Simulation summary

Task: estimate the r²SCAN result for CuBO2 in #122 (at T = 600 K).
Answer: frequency below which heat is carried (50%) 305 cm-1 and frequency below which heat is carried (90%) 740 cm-1

Task: estimate the r2SCAN+U result for Cr2TiO4 in I41/amd (at 600 K).
Answer: frequency below which heat is carried (50%) 93 cm-1 and frequency below which heat is carried (90%) 317 cm-1

Q: What does r²SCAN give for copper gallium sulfide (CuGa5S8) in #111 (at T = 300 K)?
A: The frequency below which heat is carried (50%) is 42 cm-1 and the frequency below which heat is carried (90%) is 101 cm-1.

Q: What does r2SCAN+U give for Mn2GeO4 in Pbam (at 600 K)?
A: The frequency below which heat is carried (50%) is 95 cm-1 and the frequency below which heat is carried (90%) is 301 cm-1.

Task: estimate the r²SCAN result for raspite (lead tungsten oxide) (at T = 300 K).
Answer: frequency below which heat is carried (50%) 37 cm-1 and frequency below which heat is carried (90%) 344 cm-1

Q: What does r²SCAN give for PtAlO4 in I41md (at 600 K)?
A: The frequency below which heat is carried (50%) is 88 cm-1 and the frequency below which heat is carried (90%) is 198 cm-1.

Task: estimate the r²SCAN result for neodymium phosphide (NdP5) in #11 (at T = 600 K).
Answer: frequency below which heat is carried (50%) 53 cm-1 and frequency below which heat is carried (90%) 138 cm-1

Q: What does r²SCAN give for Na2SiO3 in Cmc21 (at 600 K)?
A: The frequency below which heat is carried (50%) is 80 cm-1 and the frequency below which heat is carried (90%) is 497 cm-1.

Q: What does r²SCAN give for scheelite erbium vanadate (at T = 600 K)?
A: The frequency below which heat is carried (50%) is 65 cm-1 and the frequency below which heat is carried (90%) is 299 cm-1.

Task: estimate the r2SCAN+U result for BaCoTeO6 in #5 (at T = 300 K).
Answer: frequency below which heat is carried (50%) 62 cm-1 and frequency below which heat is carried (90%) 178 cm-1

Q: What does r2SCAN+rVV10 give for germanium(II) sulfide (GeS) in #156 (at T = 600 K)?
A: The frequency below which heat is carried (50%) is 63 cm-1 and the frequency below which heat is carried (90%) is 109 cm-1.

Task: estimate the r²SCAN result for α-zirconium (at T = 300 K).
Answer: frequency below which heat is carried (50%) 110 cm-1 and frequency below which heat is carried (90%) 148 cm-1

Q: What does r²SCAN give for marcasite-type ruthenium diarsenide in #58 (at T = 300 K)?
A: The frequency below which heat is carried (50%) is 117 cm-1 and the frequency below which heat is carried (90%) is 210 cm-1.

Q: What does r²SCAN give for pyrochlore cadmium pyrotantalate (at T = 300 K)?
A: The frequency below which heat is carried (50%) is 101 cm-1 and the frequency below which heat is carried (90%) is 347 cm-1.

Q: What does r2SCAN+rVV10 give for magnesium manganese gallium selenide (MgMnGa4Se8) in #81 (at T = 300 K)?
A: The frequency below which heat is carried (50%) is 35 cm-1 and the frequency below which heat is carried (90%) is 74 cm-1.

Q: What does r²SCAN give for rubidium chromium sulfide (RbCr5S8) in #12 (at T = 300 K)?
A: The frequency below which heat is carried (50%) is 98 cm-1 and the frequency below which heat is carried (90%) is 199 cm-1.

Task: estimate the r²SCAN result for zinc iridium tantalum oxide (ZnIrTaO6) in #102 (at T = 300 K).
Answer: frequency below which heat is carried (50%) 60 cm-1 and frequency below which heat is carried (90%) 173 cm-1

Task: estimate the r²SCAN result for intermetallic Pt3In7 in #229 (at T = 300 K).
Answer: frequency below which heat is carried (50%) 29 cm-1 and frequency below which heat is carried (90%) 74 cm-1

Q: What does r2SCAN+rVV10 give for barium calcium zinc phosphide (BaCaZnP2) in #36 (at T = 300 K)?
A: The frequency below which heat is carried (50%) is 44 cm-1 and the frequency below which heat is carried (90%) is 154 cm-1.

Q: What does r²SCAN give for calcium ruthenium oxide (CaRu2O6) in #162 (at T = 600 K)?
A: The frequency below which heat is carried (50%) is 81 cm-1 and the frequency below which heat is carried (90%) is 206 cm-1.

Task: estimate the r2SCAN+rVV10 result for GeAsS in Pnna (at 300 K).
Answer: frequency below which heat is carried (50%) 37 cm-1 and frequency below which heat is carried (90%) 87 cm-1

Q: What does r²SCAN give for AuCrS2 in R-3m (at 600 K)?
A: The frequency below which heat is carried (50%) is 78 cm-1 and the frequency below which heat is carried (90%) is 195 cm-1.

Q: What does r2SCAN+U give for silver cobaltite (AgCoO2) in #194 (at T = 300 K)?
A: The frequency below which heat is carried (50%) is 152 cm-1 and the frequency below which heat is carried (90%) is 310 cm-1.

Task: estimate the r²SCAN result for copper indium tungsten oxide (CuInW2O8) in #15 (at T = 300 K).
Answer: frequency below which heat is carried (50%) 53 cm-1 and frequency below which heat is carried (90%) 274 cm-1

Task: estimate the r2SCAN+rVV10 result for Ba6TeSe2S3 in C2/m (at 300 K).
Answer: frequency below which heat is carried (50%) 37 cm-1 and frequency below which heat is carried (90%) 80 cm-1

Q: What does r2SCAN+rVV10 give for Ba4In2Se2S5 in #127 (at T = 300 K)?
A: The frequency below which heat is carried (50%) is 34 cm-1 and the frequency below which heat is carried (90%) is 88 cm-1.

Task: estimate the r2SCAN+rVV10 result for Y2Ti2O5Te2 in I4/mmm (at 300 K).
Answer: frequency below which heat is carried (50%) 54 cm-1 and frequency below which heat is carried (90%) 288 cm-1

Task: estimate the r2SCAN+U result for manganese aluminum iridium oxide (MnAlIrO6) in #163 (at T = 300 K).
Answer: frequency below which heat is carried (50%) 91 cm-1 and frequency below which heat is carried (90%) 245 cm-1

Task: estimate the r²SCAN result for lithium ytterbium polyphosphate (LiYbP4O12) in #15 (at T = 600 K).
Answer: frequency below which heat is carried (50%) 54 cm-1 and frequency below which heat is carried (90%) 774 cm-1

Task: estimate the r2SCAN+rVV10 result for indium vanadium telluride (In2VTe4) in #164 (at T = 600 K).
Answer: frequency below which heat is carried (50%) 32 cm-1 and frequency below which heat is carried (90%) 69 cm-1

Task: estimate the r²SCAN result for double perovskite NaBa2IO6 (at T = 600 K).
Answer: frequency below which heat is carried (50%) 62 cm-1 and frequency below which heat is carried (90%) 167 cm-1

Q: What does r²SCAN give for CZGeSe (Cu2ZnGeSe4) in #82 (at T = 300 K)?
A: The frequency below which heat is carried (50%) is 30 cm-1 and the frequency below which heat is carried (90%) is 72 cm-1.